Crystal	Space group	Case	Functional	Remark	Calculated band gap [eV]
ordered Zr0.4Ti0.6N	Immm	(010)-oriented surface, 6.6 Å film	DFT-LDA	-	0.00
LaAgCu	-	(110) film, about 8 Å thick (on the ordered crystal's own axes)	DFT (r2SCAN)	-	0.00
BeCdZnTe3	P3m1	(11-20)-oriented surface, 8.5 Å film	HSE12	-	2.99
In2GaP2As	I-4m2	(100) surface, 8.2 Å film	DFT (r2SCAN)	-	1.30
Rh2In2Sn	-	slab cut parallel to the (10-10) plane, about 8 Å thick (on the ordered crystal's own axes)	HSEsol+SOC	-	0.00
NaCl-type RaO	-	(110)-oriented surface, 22.1 Å film	N12-SX	doubtful: the result may have an error that comes from the set-up or the analysis	1.68
Mg2PdAu3Zn10	Cm	-	HSE12s+SOC	-	0.00
YZr4Ru5	P4/mmm	(101)-oriented surface, 9.6 Å film	r2SCAN+rVV10	-	0.00
Ta3C2N	Ama2	-	DFT (r2SCAN)	-	0.00
YHBrI	R3m	two-dimensional crystal, 1 layer	TASK	-	4.47
Pt5Al	P4/mmm	(110)-oriented surface, 7.9 Å film	mBEEF	-	0.00
Ti3Sn2N5	C2/m	-	BEEF-vdW	-	0.00
RbMgCrBr6	-	slab cut parallel to the (11-20) plane, about 10 Å thick, with I for the outermost Br	sX-LDA	-	1.26
MgAuBiTe3	P2_1/m	(110)-oriented surface, 7.8 Å film	hybrid DFT (HSE06)	-	1.52
KIrS2	R-3m	(11-20)-oriented surface, 7.4 Å film	optB86b-vdW	-	0.45
LaScPt2	P4/mmm	-	vdW-DF2	-	0.00